Simulation summary

Calculations on C15H10O2 in P-1 (at 4.5 GPa) with GW (G₀W₀@PBEsol) yield a calculated smallest direct gap of 2.927 eV.
Calculations on monoclinic Fe$_2$CoMn$_3$ in P2/m (at p = 4 GPa) with HSE12s yield a density of states within about 0.4 eV of the Fermi level of 0.325 states/eV per atom and a largest spin moment on one atom of 3.850 μB.
Calculations on trigonal Ir$_7$Fe$_2$ in P$\bar{3}$1m with DFT-PBEsol (remark: not the ground state) yield a calculated band gap of 0.0 eV.
With MACE-MPA-0 (machine-learned potential), we obtain for orthorhombic Ti$_5$Si in Cmmm a volume of 16 Å³ per atom.
With rVV10, we obtain for triclinic C$_8$H$_9$ClN$_2$O$_3$ in P$\bar{1}$ a calculated band gap of 3.1 eV.
Calculations on Co2C in Pnnm (-2.25% uniaxial strain along [100], other dimensions held) with DFT-PBEsol (remark: doubtful: the average over energy may be far from the value at the Fermi level itself, and can even change the other way) yield a density of states within about 0.2 eV of the Fermi level of 0.857 states/eV per atom.
Calculations on tetragonal Cd$_2$Sn$_2$STe$_3$ in P4mm with DFT (LDA) yield a density of states within about 0.2 eV of the Fermi level of 0.293 states/eV per atom.
With DFT-PBEsol, we obtain for orthorhombic GaIn$_2$N$_3$ in Amm2 a density of states within about 0.4 eV of the Fermi level of 0.146 states/eV per atom.
Calculations on trigonal Au$_3$Ag$_4$Cu$_2$Sb$_3$ in P3m1 with DFT-PBEsol yield a formation energy of 0.2 eV per atom.
With DFT (LDA), we obtain for monoclinic BaPbIn$_4$O$_8$ in Pm a calculated smallest direct gap of 2.065 eV.
With DFT (r2SCAN), we obtain for β-Ga$_2$Se$_3$ ([100], [010] shear strain component = +1.8%) a calculated band gap of 1.6 eV. As measured, unstrained Ga2Se3 (β, Cc) has a band gap of 1.98 eV (300 K, electrical).
Calculations on tetragonal In$_8$As$_7$Sb in P$\bar{4}$m2 (+2.4% biaxial strain parallel to (001)) with GAM yield a calculated band gap of 0.0 eV.
Calculations on rhombohedral Co$_3$Ga$_2$In$_2$ in R$\bar{3}$m (-0.75% biaxial strain parallel to (10$\bar{1}$0)) with DFT (r2SCAN) yield a lattice constant c of 19.50 Å, a density of 8.841 g/cm³, a mean distance to the nearest neighbour of 2.428 Å, a shortest distance from In to its first shell of neighbours of 2.543 Å, a longest distance from In to its first shell of neighbours of 3.202 Å and a strain normal to the (10-10) plane of 0.699 %.
Calculations on orthorhombic Nb$_3$W$_2$Mo$_3$ in Immm (+2% biaxial strain parallel to (001)) with PET-OMat-S (machine-learned potential) yield an energy relative to the unstrained cell of 12.82 meV/atom and a mean in-plane stress, positive in tension of 5.967 GPa.
Calculations on hexagonal TiCoGe in P$\bar{6}$2m with DFT-PBEsol yield a formation energy of -0.7 eV per atom.
Calculations on trigonal TiMo$_2$Si$_2$C$_5$ in P3m1 with DFT (r2SCAN) yield a volume of 12 Å³ per atom.
Calculations on AgZn2GaS2Se2 in Cm with SevenNet-0+D3(BJ) (machine-learned potential) yield a formation energy of -0.6 eV per atom.
Calculations on K2NiF4-type La$_2$NiO$_4$ with DFT (r2SCAN) (remark: not the ground state) yield a lattice constant a of 3.885 Å, a lattice constant c of 12.48 Å, a density of 7.059 g/cm³, a mean distance to the nearest neighbour of 2.130 Å, a shortest distance from Ni to its first shell of neighbours of 1.942 Å and a longest distance from Ni to its first shell of neighbours of 1.942 Å. As measured, it has a = 3.855, c = 12.652 Å (K2MgF4 type). As measured, La2NiO4 (Fmmm) has a density of 7.02 g/cm³ (powder, 298 K, from literature cell parameters, X-ray density).
With PET-OMat-S (machine-learned potential), we obtain for BaCaSi4 in P6/mmm a volume of 23 Å³ per atom.
With PET-OMat-S (machine-learned potential), we obtain for monoclinic CaCd$_5$Se$_6$ in C2/m (remark: without LO-TO splitting) a highest zone-center phonon of 177 cm⁻¹.
Calculations on Sc5Ag4Al in P4/mmm with DFT-PBEsol yield a formation energy of -0.3 eV per atom.
Calculations on NbRuN in P4/nmm with DFT (r2SCAN) yield a calculated band gap of 0.0 eV.
Calculations on trigonal NbRe$_2$S$_3$Se$_3$ in P3m1 with SCAN+rVV10 yield a calculated band gap of 0.0 eV.
Calculations on monoclinic Cu$_6$Si$_2$O$_7$ in P2/c with DFT (r2SCAN) yield a hole mass (harmonic mean over directions) of 2.830 m_e.
Calculations on trigonal Ti$_5$TaSiC$_3$ in P3m1 with revTPSS yield a volume of 13 Å³ per atom.
With hybrid DFT (HSE06), we obtain for tetragonal CuSnBi in I4mm a calculated band gap of 0.0 eV.
Calculations on trigonal Ga$_2$Al$_4$As$_3$N$_3$ in P3m1 with DFT (r2SCAN) yield a density of states within about 0.4 eV of the Fermi level of 0.070 states/eV per atom.
With DFT-PBEsol, we obtain for In2Ga3P5 in Imm2 (+0.8% biaxial strain in the (100) plane) a volume of 22 Å³ per atom.
With DFT-PBEsol, we obtain for orthorhombic Mo$_3$Al$_3$Co$_2$ in Pmm2 a density of 7.341 g/cm³, a mean distance to the nearest neighbour of 2.525 Å, a lattice constant a of 2.677 Å, a lattice constant b of 4.476 Å, a lattice constant c of 9.188 Å and a mean distance from the Al site to its 12 nearest neighbours of 2.699 Å.
Calculations on monoclinic IrSbTe in P2$_1$/c with vdW-DF2 (remark: doubtful: it includes the strain energy of another functional's geometry) yield a formation energy of 0.0 eV per atom.
Calculations on triclinic C$_{10}$H$_8$Cl$_2$CuI$_2$N$_2$ in P$\bar{1}$ (+1% [100] uniaxial strain) with PBEsol+SOC yield a magnetic moment of 0.0 μB per atom.
Calculations on tetragonal TaPd in P4/nmm with SCAN yield a formation energy of -0.4 eV per atom.